Computed values

[HSE06 with spin-orbit coupling] Br4I2K2Pd (space group Imm2): αR (CBM, HSE06) = 0.16 eV Å, single-axis share of the spin texture at the conduction band minimum in HSE06 = 96 %, overall single-axis fraction of the CBM spin texture (HSE06) = 60 %, valley splitting at the valence band maximum (HSE06) = 0.000 meV, difference between the minimum direct gap and the fundamental gap (HSE06+SOC) = 0.19 eV